Simulation summary

1. iron monoaluminide (Pm3̄m, cubic): PBEsol+DMFT largest paramagnetic-state d-shell local moment at long times 0.579 μ_B, maximum instantaneous local moment of a d shell 1.726 μ_B, effective mass enhancement 1.733
2. MnCaSi₂O₆ (R3̄, rhombohedral), -3% uniaxial strain along [11-20], other dimensions held: r²SCAN net magnetic moment μ 0.50 Bohr magnetons per atom
3. Al₃CuRuPt (Pmm2, orthorhombic): r²SCAN N(E) within ~0.2 eV of EF 0.546 states/eV per atom, isotropically averaged Drude plasma energy 4.255 eV, directionally averaged resistivity–mean free path product 13.54 10⁻¹⁶ Ω m²
4. HgNa₂SiS₂Se₂ (Fmm2, orthorhombic): HSE06 atomic volume 26.4 Å³ per atom
5. Ag₄Nb (I4/m, tetragonal): PBEsol lowest Γ-point phonon frequency excluding acoustic modes (imaginary reported as negative) 118.5 cm-1
6. YHBrI (P6₃mc, hexagonal): LDA atomic volume 22.6 Å³ per atom
7. ZnSe (P42/mnm): TPSSh computed lowest direct bandgap 2.359 eV [measured: ZnSe (F-43m): band gap = 2.7 eV (bulk)]
8. Ta₃P₅ (Cmcm, orthorhombic), +3% biaxial strain in the (010) plane, other dimensions held: r²SCAN lowest Γ-point phonon frequency excluding acoustic modes (imaginary reported as negative) -58.17 cm-1
9. CuLa₂O₂ (I4/mmm, tetragonal): LDA N(E) within ~0.2 eV of EF 0.420 states/eV per atom
10. Pd₅TlAs (P4/mmm, tetragonal), on the lattice of CdPd5As: PBEsol N(E) within ~0.2 eV of EF 0.146 states/eV per atom
11. Ni₂CuPt₃Nb₆ (C2/m, monoclinic), at 5 GPa: PET-OMAD-S (machine-learned potential) lowest Γ-point phonon frequency excluding acoustic modes (imaginary reported as negative) 86.91 cm-1
12. IrLa₂ (P3̄m1, trigonal): HSE06 N(E) within ~0.2 eV of EF 0.605 states/eV per atom, mean Fermi velocity ⟨vF⟩ 5.213 10⁵ m/s
13. Ba2InO3Br (P4/nmm): PBEsol static dielectric constant ε0 27.4
14. NiFeP (P6̄2m, hexagonal): PBEsol+DMFT largest paramagnetic-state d-shell local moment at long times 1.163 μ_B, maximum instantaneous local moment of a d shell 2.028 μ_B, effective mass enhancement 2.755
15. NbTiHfN₃ (I4mm, tetragonal): r²SCAN unit-cell parameter a 3.108 Å, c-axis length 13.37 Å, ρ 9.290 g/cm^3, mean nearest-neighbour distance 2.141 Å
16. Al₅AgTi₄ (P4/mmm, tetragonal): HSE06 formation energy from the elements -0.39 eV per atom
17. Zn4SeTe3 (P4/mmm): LDA B0 71 GPa
18. Al₅GaSbAs₅ (P3m1, trigonal): HSEsol computed lowest direct bandgap 0.899 eV, direction-averaged hole mass mh (harmonic mean) 0.282 m_0
19. W₂GeC (P6₃/mmc, hexagonal): PBEsol N(E) within ~0.2 eV of EF 0.500 states/eV per atom, Hill shear modulus 85.27 GPa, VRH-averaged elastic modulus E 229.9 GPa, C11 336.8 GPa, C12 178.2 GPa, C13 223.8 GPa
20. Ga₃BN₄ (P6₃mc, hexagonal): r²SCAN atomic volume 9.8 Å³ per atom
21. V₂ZrN₃ (R32, rhombohedral): PBEsol electron-phonon resistivity at 300 K 68.7 μΩ-cm
22. Cu₂LaMg (Fm3̄m, cubic), +2.4% biaxial strain in the (111) plane: LDA atomic volume 19.3 Å³ per atom
23. Sb₄Se₃ (R3̄m, rhombohedral), -1% uniaxial strain along [1-100]: HSE06+D3(BJ) energy difference ΔE with respect to the unstrained lattice 0.558 meV atom⁻¹, longitudinal stress in uniaxial tension (+) or compression (−) -0.620 GPa
24. BiSnIn₂Pd (P3m1, trigonal): optB88-vdW lowest Γ-point phonon frequency excluding acoustic modes (imaginary reported as negative) 47.38 cm-1
25. CrCdF₆ (R3̄, rhombohedral), on the lattice of ZnCrF6: HSE06 maximum site-projected spin moment 1.726 μ_B
26. hexagonal GST-147 (P3̄m1, trigonal), -0.75% uniaxial strain along [11-20]: rVV10 energy difference ΔE with respect to the unstrained lattice 0.309 meV atom⁻¹, longitudinal stress in uniaxial tension (+) or compression (−) -0.397 GPa
27. In2AlP2As (I-4m2): SG4 polycrystalline transverse sound velocity 2.680 km s⁻¹, Debye temperature from elastic constants 307.8 K
28. La₂OS₂ (Ibam, orthorhombic): PBEsol atomic volume 21.7 Å³ per atom
29. Ru₃V (Pm3̄m, cubic): HISS B0 341 GPa
30. WPt5 (P-62m), at 1.5 GPa: r²SCAN atomic volume 15.2 Å³ per atom
31. tungsten triselenide (Im3̄, cubic): PBEsol (remark: without LO-TO splitting) highest Γ-point phonon frequency 273 cm-1
32. AuIrHf₄ (P4/mmm, tetragonal): PBEsol lowest Γ-point phonon frequency excluding acoustic modes (imaginary reported as negative) 64.51 cm-1